First-principles data

| Crystal | Case | Theory | Remark | Result |
|---|---|---|---|---|
| amorphous InGaZnO4 generated with a cooling rate of 3 K/ps | O atom (bonded to 1 Ga and 3 Zn; 3.03 Å from the defect) at an O vacancy (charge 0; the missing O was bonded to 2 Ga and 1 Zn; nearest metals Zn at 1.4 Å, Ga at 1.6 Å, Ga at 2.6 Å, Ga at 3.2 Å and Zn at 3.5 Å) | HSE06 on r2SCAN geometries | such values missed their lab check; a learned potential made the glass | ¹⁷O NMR quadrupolar coupling parameter C_Q 2.20 MHz |
| amorphous In-Ga oxide (In:Ga = 1:1) | O atom (bonded to 1 In and 2 Ga; 2.70 Å from the defect) at interstitial H (charge -1; as H on metal; nearest metals Ga at 1.8 Å, In at 2.0 Å, In at 2.7 Å, In at 3.1 Å and In at 3.4 Å) | LAK on r2SCAN geometries | such values missed their lab check; a learned potential made the glass; usually not the lowest form at this charge; includes a lasting rearrangement of the glass | ¹⁷O NMR quadrupolar coupling parameter C_Q 4.99 MHz |
| amorphous mixed oxide of indium, gallium and zinc in the atomic proportions 1:2:1 | O atom (bonded to 2 In and 1 Ga at 1.84 to 2.26 Å), defect-free, quenched sample 2 | LAK on r2SCAN geometries | such values missed their lab check; a learned potential made the glass; the sign means little, as η is near 1 | ¹⁷O NMR quadrupolar coupling parameter C_Q -3.70 MHz |
| amorphous mixed oxide of indium, gallium and zinc in the atomic proportions 2:1:1 | O atom (bonded to 2 In and 1 Zn; 3.85 Å from the defect) at an O vacancy holding two H (charge +2; as one H on metal and a hydroxyl; the missing O was bonded to 2 In and 2 Zn; nearest metals Zn at 1.9 Å, In at 2.2 Å, In at 2.2 Å, Zn at 2.6 Å and Zn at 3.5 Å) | LAK on r2SCAN geometries | such values missed their lab check; a learned potential made the glass | ¹⁷O NMR quadrupolar coupling parameter C_Q 5.41 MHz |
| amorphous In-Ga-Zn oxide (In:Ga:Zn = 1:3:6) | O atom (bonded to 1 Ga and 3 Zn; 2.38 Å from the defect) at an O vacancy (charge +2; the missing O was bonded to 1 Ga and 3 Zn; nearest metals Zn at 2.1 Å, Zn at 2.4 Å, Ga at 2.5 Å, Ga at 2.9 Å and Zn at 3.2 Å) | LAK on r2SCAN geometries | such values missed their lab check; a learned potential made the glass; the structure isn't a minimum in HSE06; includes a lasting rearrangement of the glass | ¹⁷O NMR quadrupolar coupling parameter C_Q 2.06 MHz |
| amorphous In-Zn oxide (In:Zn = 2:1) | O atom (bonded to 3 In and 1 Zn; 2.62 Å from the defect) at interstitial H (charge -1; as H on metal; nearest metals Zn at 1.7 Å, In at 2.0 Å, Zn at 2.7 Å, In at 2.8 Å and In at 3.2 Å) | HSE06 on r2SCAN geometries | such values missed their lab check; a learned potential made the glass; usually not the lowest form at this charge | ¹⁷O NMR quadrupolar coupling parameter C_Q 0.62 MHz |
| a-Ga2O3 | O atom (bonded to 3 Ga; 3.07 Å from the defect) at interstitial H (charge -1; as H on metal; nearest metals Ga at 1.5 Å, Ga at 2.9 Å, Ga at 2.9 Å, Ga at 3.0 Å and Ga at 3.3 Å) | HSE06 on r2SCAN geometries | such values missed their lab check; a learned potential made the glass; usually not the lowest form at this charge | ¹⁷O NMR quadrupolar coupling parameter C_Q 4.18 MHz |
| Ga-Zn-O in the amorphous phase (Ga:Zn at. ratio 1:2) | O atom (bonded to 1 Ga and 2 Zn; 3.09 Å from the defect) at an O vacancy (charge 0; the missing O was bonded to 1 Ga and 2 Zn; nearest metals Zn at 1.4 Å, Ga at 1.5 Å, Zn at 2.2 Å, Ga at 3.2 Å and Ga at 3.5 Å) | r2SCAN | such values missed their lab check; a learned potential made the glass | ¹⁷O NMR quadrupolar coupling parameter C_Q -3.01 MHz; electric-field-gradient (EFG) asymmetry η 0.85 |
| In-Zn-O in the amorphous phase (In:Zn at. ratio 1:3) | O atom (bonded to 4 Zn; 3.39 Å from the defect) at an O vacancy (charge +2; the missing O was bonded to 2 In and 2 Zn; nearest metals In at 2.1 Å, Zn at 2.6 Å, Zn at 2.6 Å, In at 2.7 Å and Zn at 3.2 Å) | HSE06 on r2SCAN geometries | such values missed their lab check; a learned potential made the glass; includes a lasting rearrangement of the glass | ¹⁷O NMR quadrupolar coupling parameter C_Q 4.35 MHz |
| amorphous mixed oxide of indium, gallium and zinc in the atomic proportions 1:4:1 | O atom (bonded to 2 Ga and 1 Zn; to 1 In, 1 Ga and 2 Zn without the defect; 3.60 Å from the defect) at an O vacancy (charge 0; the missing O was bonded to 1 In and 2 Ga; nearest metals In at 1.1 Å, Ga at 1.5 Å, Ga at 3.2 Å, Ga at 3.3 Å and Ga at 3.4 Å) | r2SCAN | such values missed their lab check; a learned potential made the glass; includes a lasting rearrangement of the glass; the sign means little, as η is near 1 | ¹⁷O NMR quadrupolar coupling parameter C_Q 5.57 MHz; electric-field-gradient (EFG) asymmetry η 0.99 |